DFT results

compound	case	theory	C-H bond length in the transition state (breaking bond) [angstrom]	ν‡ (magnitude of the imaginary frequency, fixed slab) [1/cm]	q_Bader(ads) at the TS [e]	zero-point energy contribution to the forward activation barrier [eV]
reaction (Cp)* → cyclo[CCHCHCHCH]* + H* on Ir(111) precovered with 3.9 N per nm²	simulation cell of 1.03 nm² in the surface plane	rev-vdW-DF2	1.53	791	-0.07	-0.18